Calculated properties

Formula & System & Functional & Remark & Relative energy vs. surface F [eV] \\
\hline
subsurface interstitial F under the Si-terminated Mo3Si(110) surface & the most weakly bound atom of an adsorbed layer of 4.4 F atoms/nm² (3 per cell), with the others left on the surface, most stable site 2.15 to 4.3 Å deep & RPBE on rescaled rev-vdW-DF2 geometries & the same calculation in rev-vdW-DF2 missed its lab check on pure metals & 5.53 \\